Computed values

radium nitride (RaN2) (C2/c, no. 15), (010) surface plane, film thickness 8.9 Å | r²SCAN | surface energy per unit area: 0.63 J m⁻²
CaBe2Ge2-type SrPd2Sb2 (100), film thickness 11.6 Å | HSE06 (remark: doubtful: it includes the strain energy of another functional's geometry) | surface energy per unit area: 0.72 J m⁻²
Hf-Ir-Cu-Al compound HfIrCuAl (F-43m, no. 216), (110) surface plane, film thickness 4.4 Å | r²SCAN-L (remark: doubtful: it includes the strain energy of another functional's geometry) | surface energy per unit area: 1.67 J m⁻²
Sc-Hf-Ir-Cu compound ScHfIrCu (F-43m, no. 216), (110) surface plane, film thickness 4.5 Å | vdW-DF3-opt2 (remark: doubtful: it includes the strain energy of another functional's geometry) | surface energy per unit area: 1.63 J m⁻²
Mg-Au-Zn compound MgAuZn2 (I-4m2, no. 119), (100) surface plane, film thickness 8.1 Å | HSEsol+SOC (remark: doubtful: it includes the strain energy of another functional's geometry) | surface energy per unit area: 1.10 J m⁻²
Ba-Sr-Ir-Ga compound BaSrIrGa (R3m, no. 160), (11-20) surface plane, film thickness 6.5 Å | PBEsol | surface energy per unit area: 0.70 J m⁻²
LaPbO2Cl (010) (P2_1/m, no. 11), film thickness 8.2 Å | HSE06 | surface energy per unit area: 0.51 J m⁻²
Sc-Pd-Cu-In compound Sc4Pd2CuIn (R-3m, no. 166), (10-10) surface plane, film thickness 4.1 Å | PBEsol | surface energy per unit area: 1.45 J m⁻²
SrNiSiN (100) (P4/nmm, no. 129), film thickness 3.7 Å | PBEsol | surface energy per unit area: 1.29 J m⁻²
Sr-In-Al compound Sr3In4Al2 (C2/m, no. 12), (010) surface plane, film thickness 4.9 Å | vdW-DF (remark: doubtful: it includes the strain energy of another functional's geometry) | surface energy per unit area: 0.72 J m⁻²
scandium zirconium phosphide (ScZrP2) (R-3m, no. 166), (11-20) surface plane, film thickness 5.5 Å | PBEsol | surface energy per unit area: 1.80 J m⁻²
Eu-Hg compound EuHg3 (P6_3/mmc, no. 194), (0001) surface plane, film thickness 10.1 Å | HSE06 (remark: not the ground state; doubtful: it includes the strain energy of another functional's geometry) | surface energy per unit area: 0.41 J m⁻²